{"formula": "NH3 adsorbed on hydroxylated β-Ga2O3(010), with 5.8 terminal OH and 5.8 bridging OH per nm²", "case": "coverage 0.73 per nm², intact", "xc": "r2SCAN+rVV10", "shortest interfacial N-Ga bond, adsorbate N to substrate Ga [Å]": 2.10, "smallest H-acceptor separation among adsorbate-donated N-H···O hydrogen bonds [Å]": 2.19, "largest adsorption-induced change in N-H bond length [Å]": 0.011}